DFT results

With HSE, we obtain for the aluminum–titanium complex (Al_Si–Ti_Hf) in HfSiO4 [I4_1/amd, no. 141] (charge +2, spin 3/2, about C1 symmetry, nucleus: O with 1 Al at 1.81 Å and 2 Hf at 2.20 to 2.37 Å, with the most spin) a ¹⁷O HFC principal value A_ii (lowest in magnitude) of 26.1 MHz, a ¹⁷O A-tensor eigenvalue of intermediate magnitude of 26.7 MHz, a largest-magnitude principal value of the ¹⁷O hyperfine tensor of -99.9 MHz and a core-polarization contribution to the ¹⁷O isotropic hyperfine coupling constant of 35.4 MHz. Calculations on the carbon–silicon complex (C_O–Si_Zr) in monoclinic ZrO2 [P2_1/c, no. 14] (charge +1, spin 1/2, on the O site with 4 Zr at a mean 2.21 Å, about C1 symmetry, nucleus: O with 1 Si at 1.65 Å and 2 Zr at 2.13 to 2.20 Å, 2.68 Å from the atom with the most spin) with HSE (remark: this charge is never the stable one) yield a ¹⁷O HFC principal value A_ii (lowest in magnitude) of -2.40 MHz, a ¹⁷O A-tensor eigenvalue of intermediate magnitude of -2.80 MHz, a largest-magnitude principal value of the ¹⁷O hyperfine tensor of -7.27 MHz and a core-polarization contribution to the ¹⁷O isotropic hyperfine coupling constant of 1.01 MHz. Calculations on the lanthanum–nitrogen complex (La_Hf–N_O) in monoclinic HfO2 (charge -1, spin 1/2, on the O site with 4 Hf at a mean 2.20 Å, about C1 symmetry, nucleus: O with 3 Hf at 2.05 to 2.15 Å, 2.79 Å from the atom with the most spin) with HSE (remark: this charge is never the stable one) yield a ¹⁷O HFC principal value A_ii (lowest in magnitude) of -3.04 MHz, a ¹⁷O A-tensor eigenvalue of intermediate magnitude of -3.18 MHz, a largest-magnitude principal value of the ¹⁷O hyperfine tensor of -19.8 MHz and a core-polarization contribution to the ¹⁷O isotropic hyperfine coupling constant of 4.42 MHz. With HSE, we obtain for the hafnium–vacancy complex (Hf_Y–v_O) in bixbyite Y2O3 (charge 0, spin 1/2, on the Y site with 6 O at a mean 2.28 Å, about C1 symmetry, nucleus: O with 4 Y at 2.23 to 2.31 Å, 2.31 Å from the atom with the most spin) a ¹⁷O HFC principal value A_ii (lowest in magnitude) of -8.61 MHz, a ¹⁷O A-tensor eigenvalue of intermediate magnitude of -9.30 MHz, a largest-magnitude principal value of the ¹⁷O hyperfine tensor of -18.4 MHz and a core-polarization contribution to the ¹⁷O isotropic hyperfine coupling constant of 1.81 MHz. Calculations on the fluorine–zinc complex (F_O–Zn_Al) in alpha-Al2O3 (charge +1, spin 1/2, about C1 symmetry, nucleus: O with 4 Al at 1.87 to 2.03 Å, 2.51 Å from the atom with the most spin) with HSE yield a ¹⁷O HFC principal value A_ii (lowest in magnitude) of 5.23 MHz, a ¹⁷O A-tensor eigenvalue of intermediate magnitude of 5.31 MHz, a largest-magnitude principal value of the ¹⁷O hyperfine tensor of -56.0 MHz and a core-polarization contribution to the ¹⁷O isotropic hyperfine coupling constant of 16.9 MHz. Calculations on a sulfur-on-oxygen substitution (S_O) in monoclinic Ga2O3 (charge +3, spin 1/2, on the O site with 3 Ga at a mean 1.91 Å, about C1 symmetry, nucleus: O with 3 Ga at 1.85 to 1.97 Å, 2.82 Å from the atom with the most spin) with HSE (remark: this charge is never the stable one) yield a ¹⁷O HFC principal value A_ii (lowest in magnitude) of -3.84 MHz, a ¹⁷O A-tensor eigenvalue of intermediate magnitude of -3.95 MHz, a largest-magnitude principal value of the ¹⁷O hyperfine tensor of -32.6 MHz and a core-polarization contribution to the ¹⁷O isotropic hyperfine coupling constant of 7.82 MHz. Calculations on a mercury-on-germanium substitution (Hg_Ge) in rutile GeO2 (charge -1, spin 1/2, about D2h symmetry, nucleus: O with 2 Ge at 1.83 to 1.85 Å and 1 Hg at 2.09 Å, 2.09 Å from the atom with the most spin, mean of 4 alike) with HSE yield a ¹⁷O HFC principal value A_ii (lowest in magnitude) of -31.6 MHz, a ¹⁷O A-tensor eigenvalue of intermediate magnitude of -32.2 MHz, a largest-magnitude principal value of the ¹⁷O hyperfine tensor of -117 MHz and a core-polarization contribution to the ¹⁷O isotropic hyperfine coupling constant of 23.4 MHz. Calculations on N on O's site next to Ti on Mg's site in MgO [Fm-3m] (charge +2, spin 1/2, about C2v symmetry, nucleus: O with 1 Ti at 1.98 Å and 5 Mg at 2.14 to 2.28 Å, 2.81 Å from the atom with the most spin, mean of 4 alike) with HSE yield a ¹⁷O HFC principal value A_ii (lowest in magnitude) of 0.84 MHz, a ¹⁷O A-tensor eigenvalue of intermediate magnitude of 1.01 MHz, a largest-magnitude principal value of the ¹⁷O hyperfine tensor of -10.1 MHz and a core-polarization contribution to the ¹⁷O isotropic hyperfine coupling constant of 2.80 MHz. Calculations on the nitrogen–nitrogen complex (N_O–N_O) in ordered Hf0.5Zr0.5O2 [Pc, no. 7] (polar orthorhombic phase, Hf and Zr in alternate (001) planes, charge -1, spin 1/2, on the O site with 2 Hf and 1 Zr at a mean 2.11 Å and the O site with 2 Hf and 2 Zr at a mean 2.19 Å, about C1 symmetry, nucleus: O with 2 Hf at 2.04 to 2.16 Å and 1 Zr at 2.15 Å, 2.68 Å from the atom with the most spin) with HSE (remark: this charge is never the stable one) yield a ¹⁷O HFC principal value A_ii (lowest in magnitude) of -7.13 MHz, a ¹⁷O A-tensor eigenvalue of intermediate magnitude of -7.18 MHz, a largest-magnitude principal value of the ¹⁷O hyperfine tensor of -28.4 MHz and a core-polarization contribution to the ¹⁷O isotropic hyperfine coupling constant of 5.71 MHz. With HSE, we obtain for the carbon–oxygen complex (C_N–O_N) in Si2N2O [Cmc2_1, no. 36] (charge +1, spin 1/2, about C1 symmetry, nucleus: O with 2 Si at 1.62 Å, 2.82 Å from the atom with the most spin) a ¹⁷O HFC principal value A_ii (lowest in magnitude) of -1.71 MHz, a ¹⁷O A-tensor eigenvalue of intermediate magnitude of -1.75 MHz, a largest-magnitude principal value of the ¹⁷O hyperfine tensor of -12.2 MHz and a core-polarization contribution to the ¹⁷O isotropic hyperfine coupling constant of 2.63 MHz. With HSE, we obtain for the nitrogen–nitrogen complex (N_O–N_O) in zircon (ZrSiO4) (charge -1, spin 1/2, about C1 symmetry, nucleus: O with 1 Si at 1.62 Å and 2 Zr at 2.21 to 2.24 Å, 2.87 Å from the atom with the most spin) (remark: this charge is never the stable one) a ¹⁷O HFC principal value A_ii (lowest in magnitude) of -5.32 MHz, a ¹⁷O A-tensor eigenvalue of intermediate magnitude of -5.42 MHz, a largest-magnitude principal value of the ¹⁷O hyperfine tensor of -13.5 MHz and a core-polarization contribution to the ¹⁷O isotropic hyperfine coupling constant of 1.93 MHz. With HSE, we obtain for the sulfur–sulfur complex (S_O–S_O) in alpha-quartz SiO2 [P3_221, no. 154] (charge +1, spin 1/2, about C2 symmetry, nucleus: O with 2 Si at 1.60 to 1.62 Å, 2.89 Å from the atom with the most spin, mean of 2 alike) a ¹⁷O HFC principal value A_ii (lowest in magnitude) of -6.01 MHz, a ¹⁷O A-tensor eigenvalue of intermediate magnitude of -6.07 MHz, a largest-magnitude principal value of the ¹⁷O hyperfine tensor of -16.8 MHz and a core-polarization contribution to the ¹⁷O isotropic hyperfine coupling constant of 2.69 MHz.